Compound	Space group	Functional	Result	expt.
OsTe2	Pa-3	r2SCAN+rVV10	theoretical density 11.19 g cm⁻³; decomposition energy (negative if stable) -150 meV per atom; cohesive energy 4.68 eV/atom	-
Cu3H6Ir	Im-3m	r2SCAN+rVV10	theoretical density 5.71 g cm⁻³; cohesive energy 3.29 eV/atom	-
MgPb2Se3	P-3m1	r2SCAN+rVV10	theoretical density 7.17 g cm⁻³; decomposition energy (negative if stable) 43 meV per atom; cohesive energy 3.58 eV/atom	-
Cu3Lu3Sb4	I-43d	r2SCAN	theoretical density 9.45 g cm⁻³; decomposition energy (negative if stable) 18 meV per atom; cohesive energy 4.18 eV/atom	-
C5Hf2TaW2	P3m1	r2SCAN	theoretical density 14.26 g cm⁻³; decomposition energy (negative if stable) 92 meV per atom; cohesive energy 8.04 eV/atom; electronic DOS g(EF) 0.29 per eV per atom	-
Al6MoTi	Cmmm	r2SCAN	theoretical density 4.19 g cm⁻³; decomposition energy (negative if stable) -10 meV per atom; cohesive energy 4.39 eV/atom; electronic DOS g(EF) 0.22 per eV per atom	-
Cs2Ge5La4Se7Th2	P1	PBEsol	theoretical density 5.88 g cm⁻³; decomposition energy (negative if stable) 135 meV per atom; electronic DOS g(EF) 0.10 per eV per atom	-
MgB4	Pnma	r2SCAN	theoretical density 2.53 g cm⁻³; decomposition energy (negative if stable) -7 meV per atom; cohesive energy 5.47 eV/atom	density 2.495 g/cm³ (pycnometry)
Cd2Nb2O7	I41md	r2SCAN	theoretical density 6.16 g cm⁻³; decomposition energy (negative if stable) 11 meV per atom; cohesive energy 5.52 eV/atom	Cd2Nb2O7 (cubic, Fd-3m): density 6.28 g/cm³ (298 K)
Al2LiSc5	P4/mmm	r2SCAN	theoretical density 2.81 g cm⁻³; decomposition energy (negative if stable) 94 meV per atom; cohesive energy 3.80 eV/atom; electronic DOS g(EF) 0.91 per eV per atom	-
C2Hf3Te2	R-3m	r2SCAN+D4	theoretical density 10.33 g cm⁻³; decomposition energy (negative if stable) 106 meV per atom; electronic DOS g(EF) 0.42 per eV per atom	-
Bi3Mn2SbSeS7	Cm	r2SCAN+rVV10	theoretical density 5.82 g cm⁻³; decomposition energy (negative if stable) 7 meV per atom; cohesive energy 3.58 eV/atom	-
B8BaIrLa3Ru7	P-1	r2SCAN	theoretical density 8.33 g cm⁻³; decomposition energy (negative if stable) 23 meV per atom; cohesive energy 6.28 eV/atom; electronic DOS g(EF) 0.38 per eV per atom	-
ZrAlSi	Cmcm	r2SCAN	theoretical density 4.62 g cm⁻³; decomposition energy (negative if stable) 107 meV per atom; cohesive energy 5.21 eV/atom; electronic DOS g(EF) 0.42 per eV per atom	-
O5Ta2	Pnma	r2SCAN	theoretical density 7.51 g cm⁻³; decomposition energy (negative if stable) 46 meV per atom; cohesive energy 7.35 eV/atom	O5Ta2 (phase not stated): density 8.2 g/cm³ (printed as specific gravity); O5Ta2 (rhombic): cohesive energy 7.1745 eV per atom (0 K)
Li9MoN5	I-4	r2SCAN	theoretical density 2.63 g cm⁻³; decomposition energy (negative if stable) 16 meV per atom; cohesive energy 3.65 eV/atom	-
Fe3MnN5	P3m1	r2SCAN	theoretical density 5.37 g cm⁻³; decomposition energy (negative if stable) 253 meV per atom; cohesive energy 4.55 eV/atom; electronic DOS g(EF) 0.39 per eV per atom	-
ThMn2Pt3Sb3	Imm2	r2SCAN	theoretical density 10.56 g cm⁻³; decomposition energy (negative if stable) 126 meV per atom; cohesive energy 4.84 eV/atom; electronic DOS g(EF) 0.22 per eV per atom	-
CaCdP2S6	C2	r2SCAN+rVV10	theoretical density 2.94 g cm⁻³; decomposition energy (negative if stable) 38 meV per atom; cohesive energy 3.76 eV/atom	-
F9MnSb	P-3	r2SCAN+rVV10	theoretical density 4.20 g cm⁻³; decomposition energy (negative if stable) 15 meV per atom; cohesive energy 3.80 eV/atom	-
ordered Hf0.5Zr0.5I4	C2	r2SCAN	theoretical density 4.86 g cm⁻³; decomposition energy (negative if stable) 1 meV per atom; cohesive energy 3.28 eV/atom	-
LaAgBiSb3O11	P23	r2SCAN	theoretical density 7.52 g cm⁻³; decomposition energy (negative if stable) 29 meV per atom; cohesive energy 4.58 eV/atom	-
NiSiTe	P213	r2SCAN+rVV10	theoretical density 6.83 g cm⁻³; decomposition energy (negative if stable) 213 meV per atom; cohesive energy 4.19 eV/atom; electronic DOS g(EF) 0.20 per eV per atom	-
Se9Ta7Te4	P1	r2SCAN+rVV10	theoretical density 9.08 g cm⁻³; decomposition energy (negative if stable) 15 meV per atom; cohesive energy 5.39 eV/atom; electronic DOS g(EF) 0.24 per eV per atom	-